First-principles data

## c-BN, C_N-C_N, -1 charge state, S = 1/2, near-C2v symmetry
HSE06 hybrid DFT results
total spin population on the B atoms: 0.28 electrons
total spin population on the C atoms: 0.50 electrons
total spin population on the N atoms: 0.22 electrons

## wurtzite GaN (P63mc), B on Ga's site next to Ca on Ga's site, charge 0, spin 1/2, about Cs symmetry
r²SCAN on HSE06 geometries results
total spin population on the B atoms: 0.00 electrons
total spin population on the Ca atoms: 0.00 electrons
total spin population on the Ga atoms: -0.02 electrons
total spin population on the N atoms: 1.02 electrons

## periclase (MgO), B_Mg-B_Mg, defect charge +1, electron spin 1/2, point symmetry ~C2
DD-PBE0 on HSE06 geometries results
remark: this charge is never the stable one
total spin population on the B atoms: 0.61 electrons
total spin population on the Mg atoms: 0.02 electrons
total spin population on the O atoms: 0.37 electrons

## 3C-SiC (F-43m), B_C-B_C, 3C phase, +1 charge state, spin-1/2 state, near-Cs symmetry
r²SCAN on HSE06 geometries results
remark: probably depends on the cell's size
total spin population on the B atoms: 0.20 electrons
total spin population on the C atoms: 0.68 electrons
total spin population on the Si atoms: 0.12 electrons